First-principles data

With DFT-HSE06, we obtain for Ca<sub>2</sub>BiI (space group R-3m, No. 166) a theoretical E<sub>gap</sub> of 1.6 eV.